DFT results

Si vacancy decorated with 3 H near the a-SiO2/a-InGaZnO4 heterointerface, 1.8 Å into the a-SiO2 from interface 1 / HSE (remark: one site in one model; a metastable level; includes a wider rearrangement of the stack; this method missed its lab check) / thermodynamic transition level ε(+3/+2) relative to the valence band maximum of amorphous InGaZnO4: 1.25 eV / thermodynamic transition level ε(+2/+1) relative to the valence band maximum of amorphous InGaZnO4: 0.72 eV / thermodynamic transition level ε(+1/0) relative to the valence band maximum of amorphous InGaZnO4: 1.38 eV